First-principles data

* V_O near the a-SiO₂/a-InGaZnO₄ interface, model 2, 1.7 Å into the amorphous SiO2 from interface 1: DFT-r2SCAN (remark: one site in one model; includes a wider rearrangement of the stack; the same calculation in HSE06 missed its lab check) thermodynamic charge-state transition energy (+2/0) measured from the valence band top of amorphous InGaZnO₄ 1.39 eV
* an O vacancy with added 2 H near the interface of amorphous Al2O3 on amorphous InGaZnO4, 0.7 Å into the amorphous InGaZnO4 from interface 2: TASK (remark: one site in one model; one charge is only metastable; the same calculation in HSE06 missed its lab check) thermodynamic charge-state transition energy (+2/+1) measured from the valence band top of amorphous InGaZnO₄ 4.46 eV